surface reaction SiH2Cl2_ad → SiHCl2_ad + H_ad on Si-terminated CoSi2(111) in the presence of 9.0 coadsorbed Cl per nm², 1.12 nm² of surface per periodic cell / harmonic transition-state theory on RPBE//rev-vdW-DF2 (remark: the surface itself rearranges; the layer rearranges into a higher form than its reference, and a lower one may exist; may include a further rebuilding of the surface; a lower path may have been missed; the reactant is unbound in this method, so this means little) / decadic logarithm of the forward rate coefficient in s⁻¹ at 200 °C: -23.3 / decadic logarithm of the forward rate coefficient in s⁻¹ at 300 °C: -17.2 / decadic logarithm of the forward rate coefficient in s⁻¹ at 400 °C: -12.9
dissociation of adsorbed Rh(CH2CHCH2)(CO)2 to adsorbed Rh(CH2CHCH2)(CO) and CO on the Rh(111) surface with CH2CHCH2 preadsorbed at a coverage of 2.0 nm⁻², 1.01 nm² of surface per periodic cell / harmonic transition-state theory on r²SCAN+rVV10//rev-vdW-DF2 (remark: the same calculation in rev-vdW-DF2 missed its lab check on clean surfaces' barriers; no saddle, as the path falls straight to the products; the slab's lower magnetic state isn't used; may be too fast, as any rise to the separated fragments isn't counted) / decadic logarithm of the forward rate coefficient in s⁻¹ at 200 °C: 13.0 / decadic logarithm of the forward rate coefficient in s⁻¹ at 300 °C: 13.1 / decadic logarithm of the forward rate coefficient in s⁻¹ at 400 °C: 13.1 / log10 γ (reaction probability per gas-phase collision with the surface, no blocking by the layer, 300 °C): 0.0